[mBEEF] S4 Sn1 Ti1 (P-3m1, no. 164), Al incorporated on the Ti sublattice (AlTi), with 12.5% aluminum (remark: doubtful): cell spin magnetic moment = 0.970 μB